Relaxed structures from a DFT study of S on As's site at the As core of the 30° Shockley partial in AlAs (F-43m)

They can include metastable forms and reference structures, such as a clean host or a free molecule. Learned potentials proposed many of the starting structures, and made any amorphous part.

The defect in the dipole's cell (Al288As287S, charge -1), relaxed in r2SCAN:
576
Lattice="21.4726 -19.6914 0.9582 20.3661 19.6914 -0.876 0 0 16.0645" pbc="T T T"
As 12.514 9.415 -0.375
Al 14.849 10.228 -0.252
Al 28.787 10.279 -0.313
As 17.212 6.131 -0.205
As 24.194 6.143 -0.174
Al 19.537 6.948 -0.171
Al 26.506 6.967 -0.23
As 19.516 9.408 -0.184
As 26.482 9.43 -0.232
Al 21.837 10.229 -0.179
As 14.877 12.693 -0.225
Al 24.161 13.516 -0.174
Al 17.267 3.67 -0.138
Al 24.259 3.683 -0.119
As 21.845 12.688 -0.141
Al 17.21 13.51 -0.148
As 17.274 15.969 -0.057
As 24.201 15.971 -0.095
Al 15.119 0.386 0.015
Al 22.068 0.402 0.027
Al 19.608 16.805 -0.031
As 12.823 -0.443 0.082
Al 12.948 -2.879 0.241
Al 26.906 -2.864 0.223
As 29.341 -6.958 0.384
Al 10.72 -6.161 0.437
S 10.704 -3.757 0.4
As 31.689 -3.6 0.372
Al 31.67 -6.087 0.476
As 8.413 -6.951 0.595
Al 6.14 -2.858 0.73
Al 34.044 -2.821 0.831
As 6.238 -0.408 0.884
Al 3.974 0.426 0.945
As 41.255 -0.424 1.089
Al 38.964 0.41 1.144
As 34.205 -0.376 1.232
As 4.248 2.878 1.213
Al 6.625 3.641 1.293
As 6.664 6.118 1.384
Al 34.542 3.752 1.48
As 34.584 6.203 1.513
As 32.234 3.024 1.636
Al 9.005 6.919 1.554
Al 11.346 10.26 1.611
As 11.429 2.799 1.682
As 13.704 6.128 1.71
Al 29.954 7.023 1.657
As 29.936 9.473 1.676
As 9.476 -0.581 1.823
Al 13.741 3.662 1.789
Al 27.723 3.689 1.828
As 20.707 6.132 1.843
As 27.664 6.153 1.771
Al 16.032 6.948 1.79
Al 23.024 6.95 1.833
As 16.023 9.411 1.768
As 22.996 9.408 1.825
Al 18.35 10.229 1.822
Al 25.31 10.228 1.786
As 25.302 12.682 1.82
As 30.077 -0.431 1.919
As 18.451 2.858 1.89
As 25.42 2.862 1.893
Al 20.769 3.674 1.902
As 18.369 12.69 1.86
Al 20.694 13.514 1.877
Al 23.076 16.813 1.94
As 23.255 -0.423 2.035
Al 18.576 0.404 2.034
Al 25.56 0.404 2.003
As 20.751 15.973 1.965
As 16.262 -0.411 2.065
Al 11.637 0.357 2.091
As 18.754 -16.817 2.214
Al 21.073 -15.989 2.179
Al 21.14 -6.15 2.248
As 21.075 -3.693 2.174
Al 16.391 -2.862 2.178
Al 23.394 -2.878 2.18
As 21.144 -13.527 2.253
Al 16.528 -12.689 2.309
Al 23.47 -12.711 2.264
As 16.533 -10.233 2.329
As 23.493 -10.249 2.286
Al 18.848 -9.422 2.285
Al 25.824 -9.441 2.33
As 18.823 -6.964 2.262
As 25.813 -6.978 2.297
Al 14.175 -6.147 2.331
As 14.07 -3.692 2.264
As 28.096 -3.693 2.271
Al 30.419 -2.833 2.308
Al 32.207 0.671 2.304
Al 11.878 -9.402 2.437
Al 28.141 -6.153 2.368
As 30.497 -10.287 2.47
As 11.854 -6.928 2.452
As 32.839 -6.949 2.515
Al 9.518 -2.847 2.478
Al 7.24 -6.187 2.634
Al 35.183 -6.16 2.731
As 7.262 -3.751 2.69
As 35.238 -3.698 2.82
Al 37.593 -2.887 2.918
Al 7.542 0.356 2.894
As 2.864 -0.416 2.972
Al 0.567 0.415 3.037
As 37.807 -0.432 3.128
Al 35.509 0.372 3.223
As 7.807 2.807 3.315
As 35.661 2.856 3.446
Al 33.425 7.018 3.53
Al 10.171 3.579 3.613
As 10.179 6.07 3.598
As 12.513 9.413 3.643
Al 31.14 3.831 3.675
As 31.1 6.267 3.661
Al 12.506 6.933 3.694
Al 28.776 10.252 3.707
As 14.943 2.854 3.832
As 28.886 2.863 3.824
As 17.212 6.133 3.813
As 24.191 6.136 3.839
Al 19.536 6.948 3.845
Al 26.501 6.961 3.784
As 19.517 9.408 3.832
As 26.47 9.418 3.784
Al 14.847 10.231 3.765
Al 21.838 10.229 3.838
As 14.87 12.699 3.793
Al 24.166 13.515 3.848
As 21.945 2.856 3.917
Al 17.269 3.673 3.882
Al 24.253 3.677 3.893
As 21.848 12.689 3.875
Al 17.205 13.512 3.87
As 24.217 15.975 3.927
As 19.779 -0.419 4.035
As 26.689 -0.423 4.043
Al 22.082 0.4 4.025
Al 28.991 0.383 3.963
As 17.263 15.972 3.967
Al 19.598 16.806 3.987
Al 15.08 0.404 4.071
As 22.225 -16.812 4.178
Al 17.598 -15.996 4.236
Al 24.563 -15.992 4.186
As 17.578 -3.692 4.182
As 24.575 -3.701 4.209
Al 19.892 -2.873 4.163
Al 26.896 -2.871 4.245
As 12.764 -0.42 4.179
As 17.669 -13.53 4.301
As 24.631 -13.529 4.273
Al 19.985 -12.709 4.267
Al 26.971 -12.726 4.337
As 20.003 -10.247 4.29
Al 15.371 -9.42 4.341
Al 22.325 -9.431 4.289
As 15.345 -6.966 4.323
As 22.308 -6.971 4.264
Al 24.634 -6.16 4.291
Al 17.655 -6.147 4.264
Al 12.946 -2.864 4.301
As 26.999 -10.255 4.352
As 13.056 -10.223 4.416
As 29.345 -6.953 4.4
As 31.703 -3.591 4.384
Al 29.333 -9.433 4.454
Al 10.687 -6.146 4.493
Al 31.674 -6.082 4.489
As 10.651 -3.681 4.486
As 8.394 -6.992 4.62
Al 6.172 -2.887 4.754
Al 34.081 -2.851 4.833
As 6.369 -0.43 4.919
Al 32.273 0.671 4.892
Al 4.062 0.414 4.982
As 41.221 -0.421 5.102
Al 38.922 0.412 5.172
As 4.258 2.873 5.233
As 34.408 -0.442 5.265
Al 6.615 3.668 5.302
As 6.662 6.136 5.397
Al 34.563 3.759 5.473
As 34.589 6.209 5.517
Al 9.005 6.927 5.57
Al 11.346 10.263 5.626
As 11.391 2.782 5.71
As 32.275 3.003 5.655
As 13.693 6.115 5.73
Al 29.947 7.019 5.689
As 29.935 9.462 5.7
Al 13.732 3.645 5.809
Al 27.712 3.687 5.817
As 27.657 6.148 5.784
Al 16.026 6.941 5.806
Al 23.026 6.948 5.848
As 16.019 9.405 5.782
As 22.993 9.405 5.842
Al 18.348 10.224 5.837
Al 25.307 10.22 5.805
As 25.296 12.673 5.844
As 18.466 2.862 5.902
As 25.411 2.858 5.905
Al 20.78 3.677 5.917
As 20.71 6.133 5.858
As 18.368 12.685 5.873
Al 20.692 13.511 5.892
As 16.337 -0.422 6.041
As 30.27 -0.364 5.962
Al 18.628 0.408 6.03
Al 25.527 0.4 6.029
As 20.749 15.971 5.976
Al 23.071 16.812 5.956
As 23.231 -0.427 6.054
As 18.744 -16.816 6.231
Al 21.067 -15.989 6.195
As 21.068 -3.694 6.185
Al 16.437 -2.875 6.196
Al 23.386 -2.881 6.194
As 21.14 -13.526 6.269
Al 16.531 -12.686 6.32
Al 23.467 -12.707 6.279
As 16.531 -10.231 6.341
As 23.493 -10.244 6.302
Al 18.845 -9.42 6.298
Al 25.825 -9.435 6.35
As 18.82 -6.963 6.274
As 25.82 -6.969 6.315
Al 14.186 -6.169 6.339
Al 21.136 -6.15 6.262
As 14.144 -3.718 6.269
As 28.12 -3.671 6.284
Al 30.448 -2.796 6.32
Al 11.642 0.373 6.251
Al 11.894 -9.457 6.444
As 11.888 -7.016 6.435
Al 28.15 -6.137 6.383
As 30.497 -10.282 6.487
As 32.836 -6.947 6.532
Al 9.54 -2.998 6.629
Al 7.237 -6.207 6.655
As 7.236 -3.767 6.747
Al 35.179 -6.158 6.756
As 35.225 -3.696 6.86
Al 37.577 -2.878 6.943
As 2.854 -0.415 6.96
Al 0.562 0.418 7.025
Al 7.359 0.419 7.035
As 37.754 -0.417 7.174
As 9.547 -0.608 7.289
Al 35.457 0.439 7.304
As 7.777 2.848 7.336
As 35.656 2.901 7.474
Al 33.428 6.991 7.549
Al 10.165 3.593 7.649
As 10.173 6.079 7.616
Al 31.116 3.759 7.668
As 31.109 6.209 7.669
Al 12.505 6.936 7.713
As 12.512 9.415 7.658
Al 28.77 10.241 7.724
As 14.968 2.856 7.842
As 28.849 2.882 7.831
As 17.218 6.141 7.827
Al 26.499 6.949 7.803
As 19.516 9.411 7.849
As 26.467 9.405 7.801
Al 14.848 10.227 7.78
As 14.875 12.692 7.807
Al 29.022 0.432 7.915
As 21.95 2.856 7.936
Al 17.286 3.684 7.892
Al 24.259 3.676 7.912
As 24.188 6.133 7.857
Al 19.542 6.953 7.86
Al 21.836 10.228 7.855
As 21.839 12.686 7.894
Al 17.208 13.509 7.884
Al 24.154 13.508 7.867
As 26.72 -0.415 8.031
As 17.271 15.968 7.975
As 24.184 15.964 7.952
Al 19.605 16.804 8.001
As 12.994 -0.465 8.13
As 19.781 -0.418 8.061
Al 15.238 0.412 8.052
Al 22.081 0.4 8.052
As 22.223 -16.811 8.192
Al 24.561 -15.99 8.204
As 17.602 -3.696 8.211
As 24.577 -3.695 8.223
Al 19.907 -2.873 8.186
Al 17.602 -15.986 8.257
As 17.666 -13.521 8.319
As 24.629 -13.528 8.286
Al 19.984 -12.704 8.283
As 20.001 -10.241 8.306
Al 22.324 -9.427 8.306
As 15.349 -6.977 8.342
As 22.308 -6.966 8.279
Al 17.658 -6.152 8.284
Al 24.634 -6.155 8.306
Al 13.013 -2.925 8.295
Al 26.902 -2.865 8.254
Al 26.971 -12.731 8.362
As 13.058 -10.252 8.441
As 26.998 -10.259 8.371
Al 15.368 -9.432 8.36
As 29.34 -6.955 8.417
As 31.689 -3.598 8.404
Al 29.331 -9.434 8.472
Al 10.746 -6.304 8.486
Al 31.669 -6.085 8.508
As 10.778 -3.897 8.498
As 8.404 -7.011 8.636
Al 6.12 -2.882 8.781
Al 34.044 -2.819 8.862
As 6.178 -0.422 8.989
Al 3.928 0.432 9.026
As 41.243 -0.423 9.103
Al 38.954 0.413 9.165
As 34.205 -0.373 9.261
As 4.235 2.881 9.259
Al 6.608 3.653 9.351
As 6.658 6.125 9.428
Al 34.54 3.754 9.514
As 34.58 6.205 9.551
Al 9.001 6.925 9.595
Al 11.345 10.262 9.644
As 11.444 2.81 9.706
As 32.232 3.024 9.67
As 13.709 6.135 9.742
Al 29.952 7.005 9.691
As 29.939 9.448 9.709
Al 13.765 3.672 9.817
As 27.661 6.141 9.804
Al 16.038 6.953 9.823
As 16.023 9.414 9.801
Al 25.311 10.226 9.818
As 9.612 -0.627 9.861
As 18.468 2.864 9.919
As 25.418 2.857 9.927
Al 20.781 3.68 9.933
Al 27.721 3.681 9.861
As 20.712 6.137 9.875
Al 23.028 6.952 9.866
As 22.997 9.409 9.858
Al 18.351 10.229 9.856
As 18.365 12.689 9.893
As 25.307 12.68 9.855
Al 20.688 13.511 9.912
As 30.075 -0.43 9.952
Al 25.559 0.4 10.037
As 20.74 15.969 10.002
Al 23.062 16.808 9.987
As 16.355 -0.42 10.088
As 23.254 -0.423 10.071
Al 11.81 0.389 10.077
Al 18.639 0.411 10.065
As 18.749 -16.815 10.245
Al 21.068 -15.986 10.211
As 21.075 -3.692 10.21
Al 16.454 -2.875 10.219
Al 23.393 -2.878 10.214
As 21.139 -13.524 10.283
Al 16.525 -12.689 10.342
Al 23.466 -12.708 10.296
As 23.489 -10.246 10.318
Al 18.844 -9.421 10.318
As 18.821 -6.963 10.296
As 25.811 -6.977 10.331
Al 21.138 -6.149 10.281
As 14.167 -3.725 10.302
As 28.093 -3.692 10.304
Al 30.417 -2.832 10.34
Al 32.207 0.671 10.337
As 16.529 -10.233 10.364
Al 25.821 -9.441 10.368
Al 14.195 -6.178 10.36
Al 28.139 -6.152 10.401
As 30.495 -10.284 10.504
Al 11.904 -9.483 10.478
As 11.908 -7.051 10.485
As 32.838 -6.948 10.547
Al 9.593 -3.025 10.467
Al 7.249 -6.187 10.658
As 7.269 -3.742 10.742
Al 35.182 -6.16 10.763
As 35.236 -3.698 10.851
Al 37.59 -2.886 10.949
As 2.785 -0.421 11.007
Al 7.532 0.339 10.957
Al 0.512 0.422 11.065
As 37.804 -0.43 11.156
Al 35.506 0.374 11.254
As 7.832 2.788 11.343
As 35.658 2.858 11.481
As 10.184 6.067 11.626
Al 33.428 7.009 11.582
Al 10.198 3.575 11.662
Al 31.14 3.828 11.711
As 31.1 6.263 11.699
Al 12.51 6.936 11.728
As 12.513 9.415 11.674
Al 28.777 10.245 11.73
As 17.22 6.14 11.844
Al 26.501 6.959 11.816
As 26.471 9.414 11.815
Al 14.847 10.233 11.798
As 14.868 12.699 11.826
As 14.964 2.861 11.859
As 28.885 2.861 11.859
Al 17.284 3.682 11.909
Al 24.254 3.678 11.927
As 24.191 6.136 11.873
Al 19.543 6.953 11.877
As 19.52 9.412 11.865
Al 21.841 10.231 11.871
As 21.849 12.69 11.908
Al 17.202 13.511 11.904
Al 24.166 13.518 11.877
Al 28.99 0.382 11.998
As 21.947 2.857 11.953
As 17.256 15.971 12
As 24.226 15.974 11.964
Al 19.588 16.805 12.022
As 12.893 -0.438 12.132
As 19.79 -0.417 12.088
As 26.686 -0.422 12.079
Al 15.167 0.409 12.062
Al 22.089 0.401 12.068
As 22.212 -16.809 12.213
Al 24.551 -15.985 12.23
As 17.596 -3.693 12.245
As 24.572 -3.7 12.245
Al 19.906 -2.872 12.211
Al 17.595 -15.994 12.269
As 17.665 -13.528 12.336
As 24.625 -13.523 12.306
Al 19.982 -12.707 12.3
As 20 -10.244 12.324
Al 22.323 -9.429 12.323
As 22.306 -6.969 12.298
Al 24.632 -6.158 12.325
Al 17.662 -6.148 12.307
Al 12.988 -2.89 12.283
Al 26.895 -2.871 12.28
Al 26.97 -12.732 12.386
As 26.998 -10.259 12.389
Al 15.373 -9.425 12.385
As 15.353 -6.972 12.369
As 29.344 -6.954 12.433
As 31.702 -3.591 12.416
As 13.061 -10.235 12.487
Al 29.332 -9.434 12.49
Al 10.728 -6.23 12.475
Al 31.673 -6.082 12.522
As 10.735 -3.801 12.487
As 8.408 -7.001 12.641
Al 6.175 -2.855 12.791
Al 34.08 -2.852 12.866
As 6.252 -0.403 12.941
Al 32.276 0.669 12.926
Al 3.98 0.422 12.999
As 41.197 -0.421 13.142
Al 38.906 0.412 13.207
As 34.412 -0.443 13.298
As 4.252 2.874 13.264
Al 6.635 3.618 13.354
As 6.668 6.101 13.433
Al 34.564 3.757 13.513
As 34.591 6.207 13.567
Al 9.007 6.915 13.604
As 11.434 2.798 13.73
As 32.275 3.002 13.69
Al 29.949 7.027 13.724
As 29.936 9.473 13.733
Al 11.344 10.26 13.659
As 9.468 -0.588 13.781
Al 13.748 3.661 13.836
As 13.706 6.128 13.759
As 27.659 6.154 13.818
Al 16.034 6.949 13.838
As 16.023 9.411 13.814
Al 25.314 10.23 13.833
As 18.462 2.862 13.938
As 25.412 2.862 13.94
Al 27.713 3.691 13.852
As 20.712 6.135 13.892
Al 23.029 6.952 13.881
As 23 9.41 13.874
Al 18.351 10.227 13.87
As 18.369 12.687 13.905
As 25.31 12.685 13.87
Al 20.692 13.512 13.923
As 30.272 -0.364 13.996
Al 20.778 3.677 13.951
As 20.747 15.97 14.007
Al 23.068 16.812 13.983
As 16.315 -0.416 14.095
As 23.231 -0.425 14.098
Al 11.64 0.348 14.094
Al 18.613 0.408 14.077
Al 25.527 0.403 14.067
Al 21.059 -15.987 14.229
As 21.072 -3.693 14.232
Al 16.423 -2.866 14.242
Al 23.389 -2.879 14.234
As 18.737 -16.816 14.263
As 21.138 -13.524 14.301
Al 23.464 -12.705 14.314
As 23.493 -10.242 14.334
Al 18.847 -9.42 14.337
As 18.821 -6.962 14.318
As 25.821 -6.968 14.347
Al 21.138 -6.15 14.301
As 14.114 -3.707 14.316
As 28.12 -3.671 14.317
Al 16.532 -12.686 14.359
As 16.533 -10.23 14.385
Al 25.825 -9.434 14.383
Al 14.191 -6.159 14.377
Al 28.151 -6.138 14.416
Al 30.448 -2.796 14.353
As 30.497 -10.291 14.518
Al 11.889 -9.43 14.505
As 11.88 -6.97 14.499
Al 9.558 -2.878 14.453
As 32.835 -6.949 14.564
Al 7.249 -6.179 14.662
Al 35.177 -6.159 14.79
As 7.295 -3.742 14.776
As 35.223 -3.697 14.894
Al 37.576 -2.879 14.977
As 2.821 -0.417 14.993
Al 7.575 0.325 14.996
Al 0.542 0.42 15.064
As 37.757 -0.42 15.217
Al 35.459 0.435 15.342
As 7.823 2.789 15.374
As 35.658 2.895 15.509
As 10.183 6.07 15.644
Al 33.425 7.009 15.591
Al 10.184 3.578 15.673
Al 31.118 3.765 15.701
As 31.11 6.218 15.703
Al 12.508 6.936 15.742
Al 29.025 0.435 15.947
As 14.945 2.843 15.877
As 28.852 2.887 15.864
As 21.948 2.859 15.971
As 19.76 -0.415 16.109
As 26.725 -0.413 16.065
As 22.221 -16.81 16.221
Al 24.561 -15.988 16.232
Al 19.894 -2.87 16.225
Al 17.603 -15.988 16.292
As 24.63 -13.526 16.317
Al 19.987 -12.706 16.318
As 20.006 -10.244 16.34
Al 22.327 -9.428 16.34
As 22.312 -6.968 16.313
Al 24.637 -6.154 16.339
Al 17.654 -6.145 16.323
As 17.581 -3.688 16.257
As 24.582 -3.694 16.258
As 17.67 -13.524 16.354
Al 26.975 -12.739 16.387
As 27 -10.265 16.4
Al 15.368 -9.42 16.4
As 15.341 -6.962 16.387
As 13.052 -10.225 16.494
Al 29.332 -9.438 16.502
